Calculations on the bond-breaking step N2H4* → NH2NH* + hydrogen adatom on molybdenum (110) with a preadsorbed N(CH3)2 density of 2.7 nm⁻² (periodic surface cell of 1.12 square nanometres) with optB88-vdW//rev-vdW-DF2 (remark: the same calculation in rev-vdW-DF2 missed its lab check on clean surfaces' barriers) yield an energy barrier for the surface reaction from the adsorbed initial state of 0.46 eV, a reverse barrier height, Eb,rev, from products at infinite separation on the surface of 1.91 eV and a TS energy shift, covered minus clean surface, gas-referenced of 0.20 eV.
With LDA on PBEsol geometries, we obtain for randomly placed Co atoms on Si sites in orthorhombic Co2Si in Pnma (defect site fraction 6.2/100 overall, 19% on Si sites, spin-polarized with FM initial guess) (remark: any ferromagnetism of this host is weak, and may not be real) an electronic density of states at the Fermi energy, N(EF) of 0.86 states/(eV atom).